Simulation summary

According to transition-state theory with Eckart tunneling on PBE0-D3(BJ)//ωB97X-D3(BJ), the gas-phase silylation Pt(CH3)3Cp + SiH4 → Pt(SiH3)(CH3)2Cp + CH4 (remark: not checked against measurements; part of the path wasn't followed, so the barrier may be higher; a lower saddle may exist; one step's saddle wasn't found in DFT) has a log10 rate constant (cm3 molecule-1 s-1, 100 °C, high-P limit) of -32.4, a log10 rate constant (cm3 molecule-1 s-1, 200 °C, high-P limit) of -28.5, a log10 rate constant (cm3 molecule-1 s-1, 300 °C, high-P limit) of -25.9 and a log10 rate constant (cm3 molecule-1 s-1, 400 °C, high-P limit) of -24.1.

At the transition-state theory with Eckart tunneling on CCSD(T)//ωB97X-D3(BJ) level, the vapor-phase ligand metathesis of WH$_2$Cl$_4$ with SiH$_4$ giving WH$_3$Cl$_3$ and SiH$_3$Cl (remark: not checked against measurements; a lower saddle may exist; its basis overbinds saddles with such heavy atoms, so the barrier is probably too low) shows a log10 rate constant (cm3 molecule-1 s-1, 100 °C, high-P limit) of -18.9, a log10 rate constant (cm3 molecule-1 s-1, 200 °C, high-P limit) of -17.8, a log10 rate constant (cm3 molecule-1 s-1, 300 °C, high-P limit) of -17.2 and a log10 rate constant (cm3 molecule-1 s-1, 400 °C, high-P limit) of -16.6.

According to transition-state theory with Eckart tunneling on r2SCAN-D4//ωB97X-D3(BJ), the gas-phase ligand exchange RhCl(PF3)2 + SiH(CH3)3 → RhH(PF3)2 + SiCl(CH3)3 (remark: not checked against measurements; one step's saddle wasn't found in DFT; overstated, as the saddle lies below the reactants) has a log10 rate constant (cm3 molecule-1 s-1, 100 °C, high-P limit) of -9.6, a log10 rate constant (cm3 molecule-1 s-1, 200 °C, high-P limit) of -9.7, a log10 rate constant (cm3 molecule-1 s-1, 300 °C, high-P limit) of -10.3 and a log10 rate constant (cm3 molecule-1 s-1, 400 °C, high-P limit) of -11.0.

At the transition-state theory with Eckart tunneling on ωB97M-V//ωB97X-D3(BJ) level, the gas-phase reaction MoF$_5$ + H$_2$O$_2$ → Mo(OOH)F$_4$ + HF (remark: this method missed its lab check on rates) shows a log10 rate constant (cm3 molecule-1 s-1, 100 °C, high-P limit) of -15.1, a log10 rate constant (cm3 molecule-1 s-1, 200 °C, high-P limit) of -15.0, a log10 rate constant (cm3 molecule-1 s-1, 300 °C, high-P limit) of -14.9 and a log10 rate constant (cm3 molecule-1 s-1, 400 °C, high-P limit) of -14.8.